[r²SCAN] hexagonal Cr3 Si1 Zr2 [P6_3/mmc, No. 194], Mn dopant on a Cr site (Mn_Cr), 1 out of 18: electronic density of states near the Fermi level (within about 0.4 eV) = 0.841 states/eV per atom
[r²SCAN+rVV10+SOC] tetragonal C4 Hf3 Zr1 [P4/mmm, No. 123], Sc dopant on a Hf site (Sc_Hf) (site 1 of 2), 1 out of 12: electronic density of states near the Fermi level (within about 0.4 eV) = 0.149 states/eV per atom
[r²SCAN] hexagonal N1 Nb1 [P-62m, No. 189], Mo dopant on a Nb site (Mo_Nb) (3-fold site), 1 out of 18: electronic density of states near the Fermi level (within about 0.4 eV) = 0.194 states/eV per atom
[r²SCAN+SOC] monoclinic C7 Nb3 Ta2 Ti2 [Cm, No. 8], neutral C monovacancy (V_C) (site 3 of 7), simulation box of 42 atoms: electronic density of states near the Fermi level (within about 0.4 eV) = 0.317 states/eV per atom